r²SCAN+rVV10 gives strontium bismuth hydride (Sr2BiH) (space group No. 129) a density ρ of 4.64 g/cm^3, an energy above the lowest-energy combination of other phases of 247 meV/atom, a cohesive energy per atom of 2.94 eV atom⁻¹ and a total density of states (TDOS) at EF of 0.40 per eV per atom. r²SCAN, harmonic gives barium zinc oxide (BaZn2O3) (space group No. 36) a lowest Γ-point optical phonon frequency (r2SCAN, negative if imaginary) of 63 1/cm, a r2SCAN maximum zone-center phonon frequency without the nonanalytic correction of 580 1/cm, a lowest wavenumber of the cell-doubling phonons calculated with r2SCAN (negative if imaginary) of -16 1/cm, a wavenumber of the largest imaginary mode at the r²SCAN level (written as negative, 0 if absent) of -16 1/cm and a highest lattice vibrational frequency from the r2SCAN meta-GGA of 588 1/cm. DD-RSH-CAM with spin-orbit coupling gives magnesium mercury telluride (Mg3HgTe4) (space group No. 160) a calculated minimum direct energy gap less the fundamental gap with the dielectric-dependent range-separated hybrid DD-RSH-CAM of 0.00 eV. r2SCAN predicts that half-Heusler RhScTe has a r2SCAN electronic dielectric constant of 15.08. HSE06 predicts that Ti2GeO6 (space group No. 162) has a calculated electronic band gap of 2.80 eV. r2SCAN gives plutonium aluminum germanide (PuAl2Ge) (space group No. 123) a density ρ of 8.10 g/cm^3, an energy above the lowest-energy combination of other phases of 23 meV/atom, a cohesive energy per atom of 4.00 eV atom⁻¹ and a total density of states (TDOS) at EF of 0.42 per eV per atom. r2SCAN gives intermetallic MgRu5Ga6 (space group No. 71) a calculated electronic band gap of 0.00 eV. HSE06 predicts that SrAl2Te2Se2 (space group Cccm) has a calculated smallest direct band-gap energy Eg,dir of 3.01 eV and a calculated band gap in the presence of spin-orbit coupling of 2.84 eV. PBEsol predicts that CaRhSb (space group Pnma) (compare: mixture) has a volume V from the PBE functional revised for solids (PBEsol) of 21.11 Å³/atom and an energy of formation ΔEf (GGA-PBEsol) of -0.827 eV atom⁻¹. r2SCAN gives PtHf15C8N8 (space group No. 1) a compression modulus of 245 GPa. r2SCAN gives V5Si3 (space group I4/mcm) a density ρ of 5.48 g/cm^3, an energy above the lowest-energy combination of other phases of -74 meV/atom, a cohesive energy per atom of 5.29 eV atom⁻¹ and a total density of states (TDOS) at EF of 0.58 per eV per atom. In experiments on it, the density is 5.27 g/cm³. r²SCAN+D4 predicts that TiSeS (space group No. 11) has a modulus of rigidity (G) of 23 GPa and a Young's modulus of elasticity of 57 GPa.